With r²SCAN, we obtain for an O atom (bonded to 1 Ga and 3 Zn; 3.69 Å from the defect) at interstitial H (charge +1; as a hydroxyl; nearest metals Zn at 2.5 Å, Zn at 2.5 Å, Zn at 2.7 Å, Zn at 2.9 Å and Zn at 3.2 Å) in amorphous Ga-Zn-O with Ga:Zn = 1:2 (remark: such values missed their lab check; a learned potential made the glass; includes a lasting rearrangement of the glass) a NQCC C_Q for ¹⁷O of -1.77 MHz and a quadrupolar asymmetry parameter η_Q of 0.72.
Calculations on an O atom (bonded to 1 In, 2 Ga and 1 Zn at 1.82 to 2.26 Å) in amorphous mixed oxide of indium, gallium and zinc in the atomic proportions 3:1:2 (defect-free, quenched sample 2) with r²SCAN with semicore states (remark: such values missed their lab check; a learned potential made the glass) yield a NQCC C_Q for ¹⁷O of -2.99 MHz.
With r²SCAN, we obtain for an O atom (bonded to 1 Ga and 2 Zn at 1.85 to 1.93 Å) in amorphous InGaZnO4 (cooled at 3 K/ps) (defect-free, quenched sample 2) (remark: such values missed their lab check; a learned potential made the glass) a NQCC C_Q for ¹⁷O of 3.94 MHz and a quadrupolar asymmetry parameter η_Q of 0.53.
With r²SCAN, we obtain for an O atom (bonded to 3 Ga at 1.83 to 2.11 Å) in amorphous mixed oxide of indium, gallium and zinc in the atomic proportions 1:3:2 (defect-free, quenched sample 3) (remark: such values missed their lab check; a learned potential made the glass) a NQCC C_Q for ¹⁷O of 3.75 MHz and a quadrupolar asymmetry parameter η_Q of 0.87.